First-principles data

1. oxygen-vacancy–nitrogen complex near the interface of an amorphous HfO2 film on amorphous SiO2, within non-crystalline HfO2, 2.0 Å from interface no. 1: HISS (remark: one site in one model; a metastable level in HSE06; the same calculation in HSE06 missed its lab check) +2/+1 trap level above the valence band edge of amorphous HfO2 2.14 eV, +1/0 trap level above the valence band edge of amorphous HfO2 2.18 eV, 0/-1 trap level above the valence band edge of amorphous HfO2 1.77 eV
2. oxygen vacancy near the a-HfO2/a-Al2O3 interface, a-Al2O3 side, 0.1 Å from interface 1, local coordination 1 Al + 2 Hf: TASK (remark: one site in one model; a metastable level in HSE06; a nearby site is lower; a lower state of another sort isn't counted; the same calculation in HSE06 missed its lab check) +1/0 trap level above the valence band edge of amorphous HfO2 3.34 eV
3. interstitial hydrogen near the interface between HfO2 and Ge(001), 2.3 Å inside the Ge at interface 2, the lower (001) face against HfO2, bonds to 2 Ge in the +1 charge state and to 1 Ge in the -1 charge state: hybrid DFT (HSE06) (remark: one site in one model; one charge is only metastable; its depth differs with its charge; this method missed its lab check) 0/-1 trap level above the valence band edge of amorphous HfO2 0.88 eV, (0/-1) charge transition level below the CBM of amorphous HfO2 4.67 eV
4. N on O's site near the interface of amorphous HfO2 on amorphous InGa3Zn2O8, 5.5 Å into the amorphous HfO2 from interface 1, at a site bonded to 4 Hf: hybrid DFT (HSE06) (remark: one site in one model; includes a wider rearrangement of the stack; not converged with the cell's size; this method missed its lab check) +4/+2 trap level above the valence band edge of amorphous HfO2 1.88 eV, (+4/+2) charge transition level below the CBM of amorphous HfO2 3.67 eV
5. interstitial O atom in the vicinity of the a-HfO2/a-In2O3 interface, 1.7 Å into the amorphous HfO2 from interface 2, bonded to 2 In + 1 O at charge +2, bonded to 2 Hf + 1 In at charge -2: hybrid DFT (HSE06) (remark: one site in one model; a metastable level; not converged with the cell's size; its depth differs with its charge; this method missed its lab check) +1/0 trap level above the valence band edge of amorphous HfO2 1.50 eV, (+1/0) charge transition level below the CBM of amorphous HfO2 4.05 eV